Simulation summary

Calculations on a C atom (in C4H10GaO3; bonded to 3 H and C) of the adsorbed product of the step O-GaEt2* + O3 → O-GaEt(CH2CH2-OOOH)* (earlier: GaEt3 binds at O-H and loses Et as C2H6) on α-cristobalite SiO2(101) with 4.9 single silanols per nm² (coverage 0.61 per nm²) with HSE06 ΔSCF on r²SCAN+rVV10 geometries (remark: not checked against measurements; the product may have lower forms) yield a core-level C 1s binding-energy shift (relative to C bonded to 3 H and C in gaseous GaEt3) of -0.13 eV.
Calculations on InAs (F-43m) ((110) biaxial tension, equal in-plane strains, zero out-of-plane normal stress) with RPBE yield a mean in-plane true stress (at 0.8% biaxial strain) of 0.71 GPa, a mean in-plane true stress (at 2% biaxial strain) of 1.72 GPa, a mean in-plane true stress (at 4% biaxial strain) of 3.23 GPa, a mean in-plane true stress (at 6% biaxial strain) of 4.49 GPa, a mean in-plane true stress (at 8% biaxial strain) of 5.49 GPa and a mean in-plane true stress (at 10% biaxial strain) of 6.24 GPa.
Calculations on one Cl2 molecule in organosilicate glass (SiCOH) with one methyl group to each Si (modelled as Si22C22O33H66) with rev-vdW-DF2 on r²SCAN+rVV10 geometries (remark: not checked against measurements; the glass is a bond-switching model; for the intact gas, which may also react with the glass) yield a solution energy at the lowest site (from the free gas, negative if bound, median over 5 cells) of -0.32 eV.
Calculations on a rutile-type TiO2–SiO2 superlattice with (101) interfaces (3 + 1 cation layers per period, relaxed at zero stress, P21/c, referred to the ideal rutile unit cell axes) with DFT-LDA (remark: not checked against measurements) yield a lattice constant a of 4.441 Å, a lattice constant b of 4.447 Å, a lattice constant c of 2.878 Å, a volume per formula unit of 28.42 Å³ and a largest deviation of a cell angle from 90° of 0.5 degrees.
With HSE06 ΔSCF, we obtain for a Hf atom (bonded to 5 O at 1.96 to 2.17 Å; 1.9 Å from the defect's centre; 1.7 Å into the monoclinic HfO2 from the interface) at an O vacancy (charge +1; spin moment 1 μB; 0.8 Å into the monoclinic HfO2 from the interface) in a stack of amorphous SiO2 with a monoclinic HfO2(001) overlayer (remark: atoms' shifts narrowly missed their lab check; one small model of the interface; the mean of any spin-split line; the frozen core made Hf's shifts 21% too large in test molecules) a core-level Hf 4f binding-energy shift (relative to the mean line inside the monoclinic HfO2 without the defect) of 0.20 eV.
Calculations on a Ti atom (bonded to 6 N at 1.77 to 2.41 Å; bonded to the added N; in the electrode's outer plane) at N on O's site (1.9 Å into the amorphous Al2O3 from the electrode's outer plane) in a stack of metal-insulator-metal stack (amorphous Al2O3, TiN(001) electrodes, O excess of 5.2 atoms/nm²) with r²SCAN ΔSCF (remark: atoms' shifts narrowly missed their lab check; one small model of the interface; the stack has a lower, rebuilt form) yield a core-level Ti 2p3/2 binding energy (from the Fermi level, calibrated to one measured line) of 455.38 eV and a core-level Ti 2p binding-energy shift (relative to the mean line inside the electrode without the defect) of 0.34 eV.
Calculations on an As atom (bonded to 1 Al at 2.42 Å, 1 Ga at 2.45 Å and 1 In at 2.62 Å; 4.9 Å from the defect's centre; 0.7 Å into the In0.5Ga0.5As from the interface) at an O vacancy (charge 0; 1.0 Å into the amorphous Al2O3 from the interface) in a stack of Al2O3 on As-terminated In0.5Ga0.5As(001) with HSE06 ΔSCF (remark: atoms' shifts narrowly missed their lab check; one small model of the interface; the alloy is an ordered stand-in; includes a wider rearrangement of the stack) yield a core-level As 3d binding-energy shift (relative to the same atom without the defect) of -0.71 eV.
With r²SCAN with HSE06 band edges, we obtain for Co_i in ordered inverse spinel SnZn2O4 (P4122) (remark: a lower state may be missing; a charge may not be stable; an unsure finite-size correction; the carriers may be the host's own; the guest may have taken a host atom's site; such peaks were too low in GaN) an emission peak if radiative (electron capture at charge +4) of 2.54 eV.
Calculations on an N atom (bonded to 2 H, and to Si of the surface) of intact adsorbed NH2 on H-terminated Si(100)-(2×1) (one H per dimer atom) (coverage = 0.85/nm2) with r²SCAN ΔSCF on r²SCAN+rVV10 geometries (remark: its lab check passed, but had no case like this; at best metastable, as a reacted form is lower; a bond of the surface opens) yield a core-level N 1s binding energy (from the vacuum level of the adsorbate-free surface, calibrated to one measured line) of 403.05 eV.
With r²SCAN+rVV10, we obtain for a free-standing (-111) slab of monoclinic (P21/c) Hf0.5Zr0.5O2 with 6 cation layers (Hf planes alternating with Zr planes, H2O coverage: 2 per 44 Å² cell on each face) (remark: not checked against measurements; sensitive to the arrangement of H; the k-mesh can miss a band edge) an ionisation energy (face with the higher vacuum level) of 6.58 eV, an ionisation energy (face with the lower vacuum level) of 6.54 eV, an electron affinity (face with the higher vacuum level) of 2.27 eV, an electron affinity (face with the lower vacuum level) of 2.23 eV and a calculated band gap (counting any surface states) of 4.31 eV.
With r²SCAN+rVV10, we obtain for an isolated W adatom on Cu(111) with 25% Au in the top layer (remark: this method missed its lab check on metal adatoms; the added element's arrangement is assumed) an adsorption energy from the free atom (negative if bound) of -3.164 eV.
With HSE06 on r²SCAN geometries, we obtain for an In atom (bonded to 5 O at 2.06 to 2.27 Å) in amorphous In-Ga-Zn oxide (In:Ga:Zn = 3:2:1) (defect-free, quenched sample 3) (remark: such values missed their lab check, which had only other elements; a learned potential made the glass) a quadrupole coupling C_Q of ¹¹⁵In of -280 MHz.